First-principles data

Formula  Space group  System  Functional  DOS mass of holes m_dh from G0W0 quasiparticle bands [m_e]
GeSi3  P-4m2  -  G0W0@r2SCAN, with spin-orbit coupling where it matters, at 300 K  0.54
Al2MgGeN4  I-42m  -  G0W0@r2SCAN, with spin-orbit coupling where it matters, at 300 K  4.66
lithium metaarsenate  C2/c  -  G0W0@r2SCAN, with spin-orbit coupling where it matters, at 300 K  13.80
ordered In0.75Al0.25Sb  P-43m  -  G0W0@r2SCAN, with spin-orbit coupling where it matters, at 300 K  0.57
Ag2GaBS4  I-4  -  G0W0@r2SCAN, with spin-orbit coupling where it matters, at 300 K  2.03
HgAg4Ge2S7  Cc  -  G0W0@r2SCAN, with spin-orbit coupling where it matters, at 300 K  2.22
CaSn2O5  Cmcm  -  G0W0@r2SCAN, with spin-orbit coupling where it matters, at 300 K  6.31
GaAgGeSe4  I-4  -  G0W0@r2SCAN, with spin-orbit coupling where it matters, at 300 K  2.06
SnZn2S4  I-4  start: r²SCAN, carriers: holes  G0W0@r2SCAN, with spin-orbit coupling where it matters, at 300 K  1.31
Ga3Sr3SbSi2O14  P321  -  G0W0@r2SCAN, with spin-orbit coupling where it matters, at 300 K  14.86
tetragonal hafnium oxide  -  -  G0W0@r2SCAN, with spin-orbit coupling where it matters, at 300 K  6.08
Ag2HgGeSeS3  Pmn21  start: r²SCAN, carriers: holes  G0W0@r2SCAN, with spin-orbit coupling where it matters, at 300 K  1.21
AlGeSe  R-3m  -  G0W0@r2SCAN, with spin-orbit coupling where it matters, at 300 K  0.67